Simulation summary

trigonal LiNbO<sub>3</sub>, -1.5% biaxial strain in the (11-20) plane by DFT (PBEsol) (remark: doubtful) -> m<sub>e</sub>* 1.22 m₀
InGa<sub>3</sub>AlSb<sub>5</sub> (space group #44) by r2SCAN meta-GGA (remark: doubtful: the gap is so narrow that the bands may be inverted) -> m<sub>e</sub>* 0.02 m₀
K2TaNbO6 (space group Pm) by DFT (PBEsol) -> m<sub>e</sub>* 0.46 m₀
WMo<sub>3</sub>S<sub>3</sub>Se<sub>5</sub> (space group #156), -3% biaxial strain in the (0001) plane by PBE+D3(BJ) -> m<sub>e</sub>* 0.43 m₀
Cd<sub>6</sub>Se<sub>5</sub>Te (space group #146), +1% uniaxial strain along [0001] by r²SCAN+D3(BJ) -> m<sub>e</sub>* 0.10 m₀
LaSiGeTaO8 (space group I-4m2), +0.75% biaxial strain in the (100) plane by AM05 (remark: doubtful) -> m<sub>e</sub>* 2.09 m₀
ZnTe (space group #186), +1.5% uniaxial strain along [11-20], other dimensions held by DFT (PBEsol) -> m<sub>e</sub>* 0.08 m₀; vs measured: unstrained ZnTe (F-43m): electron mass 0.12 m_e (weighted average over directions)
AlB<sub>3</sub>N<sub>4</sub> (space group #25), at 4.5 GPa by vdW-DF2 -> m<sub>e</sub>* 0.95 m₀
Zr3S2Se4 (space group P-3m1), on the lattice of Sn3S2Se4 by DFT-LDA (remark: doubtful: the gap is so narrow that the bands may be inverted) -> m<sub>e</sub>* 0.49 m₀
InAl<sub>5</sub>Sb<sub>6</sub> (space group #157), -1.2% biaxial strain in the (10-10) plane by AM05 -> m<sub>e</sub>* 0.15 m₀
beta-tridymite SiO<sub>2</sub>, at 2 GPa by DFT (PBE) -> m<sub>e</sub>* 0.59 m₀; vs measured: SiO2 (amorphous): electron mass 0.5 m_e (film, tunnelling effective mass, thermally grown thin oxide, Fowler-Nordheim tunnelling)
Ba<sub>2</sub>SrTi<sub>3</sub>O<sub>9</sub> (space group #65), at 4 GPa by PBE+U -> m<sub>e</sub>* 0.64 m₀
HfGeTi<sub>2</sub>O<sub>8</sub> (space group #25) by SCAN -> m<sub>e</sub>* 0.54 m₀
ordered Si<sub>0.5</sub>Ge<sub>0.5</sub> (space group #11), +2.4% biaxial strain in the (001) plane, other dimensions held by GFN1-xTB (tight binding) (remark: doubtful: the gap is so narrow that the bands may be inverted) -> m<sub>e</sub>* 0.19 m₀
Ag2CO3 (space group P21/m) by WC -> m<sub>e</sub>* 0.77 m₀
ordered Na<sub>0.5</sub>Li<sub>0.5</sub>Se (space group #156) by r2SCAN meta-GGA -> m<sub>e</sub>* 0.31 m₀
InGaO<sub>3</sub> (space group #155) by DFT-LDA -> m<sub>e</sub>* 0.19 m₀
W2MoO9 (space group Cmmm), -1.5% uniaxial strain along [010] by DFT (PBE) (remark: doubtful: the gap is so narrow that the bands may be inverted) -> m<sub>e</sub>* 0.23 m₀
alpha-Si<sub>3</sub>N<sub>4</sub>, +2.4% uniaxial strain along [0001] by GFN1-xTB (tight binding) -> m<sub>e</sub>* 1.01 m₀; vs measured: Si3N4 (amorphous): electron mass 0.5 m_e (film, approximate value)
CuAu-ordered GaAs<sub>0.5</sub>P<sub>0.5</sub> (space group #115), -4.5% biaxial strain in the (001) plane, other dimensions held by r²SCAN+D3(BJ) -> m<sub>e</sub>* 0.31 m₀
TiO2 (space group C2/m), on the lattice of ZrO2 by PBEsol+U (remark: doubtful: a control may not isolate what it is meant to, or may not be quite as described) -> m<sub>e</sub>* 5.28 m₀; vs measured: unstrained TiO2 (anatase, I41/amd): electron mass 1 m_e (approximate)
layered Li2MnO3 (space group C2/m) by DFT-LDA (remark: doubtful) -> m<sub>e</sub>* 3.31 m₀
ordered Cd<sub>0.2</sub>Zn<sub>0.8</sub>S (space group #160), +2% uniaxial strain along [0001], other dimensions held by DFT (PBEsol) -> m<sub>e</sub>* 0.15 m₀
ordered ZrSe<sub>0.75</sub>S<sub>1.25</sub> (space group #8) by PBE+D3(BJ) -> m<sub>e</sub>* 0.51 m₀